DFT results

Compound	Symmetry	Functional	Remark	CBM effective mass [m_0]
HgHfCl6	R-3	r²SCAN	-	0.75
ordered Ba0.5Sr0.5F2	P4/mmm	HSE	-	0.55
NaLi3Sr2Te4	Cm	GGA-PBEsol	doubtful	0.59
Ag3NbSeTe3	R3m	r²SCAN	-	1.10
ordered Ba0.2Ca0.8Te	C2/m	DFT-LDA	doubtful	0.34
RbN3	P4/mmm	GGA-PBEsol	-	0.62
Rb2AuBi	Cmcm	r2SCAN+SOC	-	0.25
Cu2CdTiS2Se2	C2	optB88-vdW	-	0.86
RbKZn2P2	P-3m1	GGA-PBEsol	-	0.14
Sb3AsNb4O16	P1	HSE	doubtful	2.07
SrScS2Cl	C2/m	r2SCAN+SOC	-	0.74
SnPb3F4Br4	Cm	rVV10	-	0.35
CaZrRhAl	F-43m	mBJ	doubtful	0.26
AlAsSiS	P3m1	rev-vdW-DF2	-	0.50
Na2Sn2O5	C2/m	BEEF-vdW	-	0.31
Ga5AlAs6	C222	HSE	-	0.07
Li2TlAsO4	I-42m	MVS	-	0.70
BeMg3S2Te2	R3m	SCAN	-	0.27
HfTi2FeOs2Al6	Imm2	vdW-DF-cx	doubtful	0.36
CsNaMg2Sb2	P-3m1	r²SCAN	-	0.32
FrScS2	P63/mmc	SG4	-	0.49
GaScAl2N4	Cm	AM05	-	0.49
Bi2Sb2S3Se3	R3m	TM	-	0.21
Zn6SSe2Te3	Pm	r2SCAN-L	-	0.13
Li2MgZnN2	R3m	GGA-PBEsol	-	0.19
ordered PbSe0.8Te0.2	R3m	DFT-LDA	-	0.55
Cs2PbZn2Se4	C2/m	TASK	-	0.42
NaBiTi2O6	Imm2	GGA-PBEsol	doubtful	0.91
Al6P3As2Sb	Pmm2	HSEsol	-	0.29
CsInBiH	P3m1	HSE	-	0.04
KBrCl2	R-3m	TASK	-	2.37
NaBaLaI6	P3	GGA-PBEsol	doubtful	9.08